Calculated properties

Tl2CrUS4 (space group P2/m); DFT (r2SCAN); μ_Cr 3.28 μ_B; μ_U 2.09 μ_B
Y4GeCBi (space group Cmcm, #63); DFT (r2SCAN); lightness (L*) 70; a* (CIELAB colour) -2; b* (CIELAB color) 2; CIELAB chroma C* 3